Calculated properties

r2SCAN+rVV10 predicts that a free-standing (0001) film of 4 cation layers cut from hexagonal (P-3m1) La2O3 (indices based on a 3.9 × 3.9 × 6.1 Å unit cell, +2% in-plane biaxial strain, no adsorbates) (remark: not checked against measurements) has a σxx of the identically strained bulk (x ∥ 4.01 Å in-plane lattice vector, tensile > 0) of 4.26 GPa, an in-plane normal stress of the equally strained bulk transverse to the 4.01 Å lattice vector (positive in tension) of 4.27 GPa, a bulk shear stress magnitude τ at the same strain (in-plane, along the 4.01 Å cell edge) of 0.00 GPa, a tensile surface stress along the 4.01 Å in-plane lattice vector (compression negative) of 3.08 N/m, a surface stress in the in-plane direction orthogonal to the 4.01 Å edge of the surface cell (positive values tensile) of 3.14 N/m and a magnitude of the shear component of the surface stress along the 4.01 Å axis of 0.01 N/m.